Q: What does DFT-PBEsol give for InCl2 [Pnna, #52]?
A: The lowest zone-center optical phonon frequency (negative if imaginary) is 14.43 1/cm.